{"formula": "CFe2MnSc", "sg": "P4/mmm", "case": "B_C, 1 of 8 replaced", "xc": "PBEsol+DMFT", "maximum long-time d-shell magnetic moment in the paramagnetic phase [μ_B]": 1.419, "largest unscreened (instantaneous) d-shell local moment [μ_B]": 2.280}
{"formula": "AlFeGe", "sg": "I4mm", "case": "Sn_Ge, 1 of 9 replaced", "xc": "PBEsol+DMFT", "maximum long-time d-shell magnetic moment in the paramagnetic phase [μ_B]": 0.764, "largest unscreened (instantaneous) d-shell local moment [μ_B]": 1.786}
{"formula": "Cu8Ni", "sg": "I4/mmm", "xc": "PBEsol+DMFT", "maximum long-time d-shell magnetic moment in the paramagnetic phase [μ_B]": 0.092, "largest unscreened (instantaneous) d-shell local moment [μ_B]": 0.959, "quasiparticle mass enhancement factor m*/mb": 1.157}
{"formula": "H6Li4Ru", "sg": "R-3c", "xc": "PBEsol+DMFT", "maximum long-time d-shell magnetic moment in the paramagnetic phase [μ_B]": 0.012, "largest unscreened (instantaneous) d-shell local moment [μ_B]": 1.164}
{"formula": "AsFe2NbPZr", "sg": "Pmn2_1", "xc": "PBEsol+DMFT", "maximum long-time d-shell magnetic moment in the paramagnetic phase [μ_B]": 0.294, "largest unscreened (instantaneous) d-shell local moment [μ_B]": 1.748, "quasiparticle mass enhancement factor m*/mb": 1.345}
{"formula": "SnTiZr", "sg": "I4/mmm", "xc": "PBEsol+DMFT", "maximum long-time d-shell magnetic moment in the paramagnetic phase [μ_B]": 0.420, "largest unscreened (instantaneous) d-shell local moment [μ_B]": 1.698, "quasiparticle mass enhancement factor m*/mb": 1.352}
{"formula": "Co4RhTi", "sg": "F-43m", "case": "neutral V_Rh, supercell of 24 atoms", "xc": "PBEsol+DMFT", "maximum long-time d-shell magnetic moment in the paramagnetic phase [μ_B]": 0.600, "largest unscreened (instantaneous) d-shell local moment [μ_B]": 1.608}
{"formula": "Cu2Sb2S5", "sg": "C2/m", "xc": "PBEsol+DMFT", "maximum long-time d-shell magnetic moment in the paramagnetic phase [μ_B]": 0.026, "largest unscreened (instantaneous) d-shell local moment [μ_B]": 0.450, "quasiparticle mass enhancement factor m*/mb": 1.011}
{"formula": "CrMg2S8Y3", "sg": "R-3m", "case": "P_S (next to 1 Mg and 3 Y), 1 of 16 replaced", "xc": "PBEsol+DMFT", "maximum long-time d-shell magnetic moment in the paramagnetic phase [μ_B]": 3.236, "largest unscreened (instantaneous) d-shell local moment [μ_B]": 3.430}
{"formula": "Al3Co4Ti", "sg": "I4/mmm", "xc": "PBEsol+DMFT", "maximum long-time d-shell magnetic moment in the paramagnetic phase [μ_B]": 0.251, "largest unscreened (instantaneous) d-shell local moment [μ_B]": 1.581}
{"formula": "AlRh", "sg": "P2_13", "xc": "PBEsol+DMFT", "maximum long-time d-shell magnetic moment in the paramagnetic phase [μ_B]": 0.027, "largest unscreened (instantaneous) d-shell local moment [μ_B]": 1.124}
{"formula": "AlFeSc", "sg": "Amm2", "xc": "PBEsol+DMFT", "maximum long-time d-shell magnetic moment in the paramagnetic phase [μ_B]": 1.316, "largest unscreened (instantaneous) d-shell local moment [μ_B]": 2.165}
{"formula": "AuBa4Rh", "sg": "P4/mmm", "xc": "PBEsol+DMFT", "maximum long-time d-shell magnetic moment in the paramagnetic phase [μ_B]": 0.000, "largest unscreened (instantaneous) d-shell local moment [μ_B]": 0.872, "quasiparticle mass enhancement factor m*/mb": 1.008}
{"formula": "LiO3Ru", "sg": "C2/m", "xc": "PBEsol+DMFT", "maximum long-time d-shell magnetic moment in the paramagnetic phase [μ_B]": 0.305, "largest unscreened (instantaneous) d-shell local moment [μ_B]": 1.706}
{"formula": "HfIrRuSc", "sg": "Imm2", "xc": "PBEsol+DMFT", "maximum long-time d-shell magnetic moment in the paramagnetic phase [μ_B]": 0.046, "largest unscreened (instantaneous) d-shell local moment [μ_B]": 1.440, "quasiparticle mass enhancement factor m*/mb": 1.061}
{"formula": "Mn3Nb2Ti", "sg": "P4/mmm", "xc": "PBEsol+DMFT", "maximum long-time d-shell magnetic moment in the paramagnetic phase [μ_B]": 0.222, "largest unscreened (instantaneous) d-shell local moment [μ_B]": 1.863, "quasiparticle mass enhancement factor m*/mb": 1.333}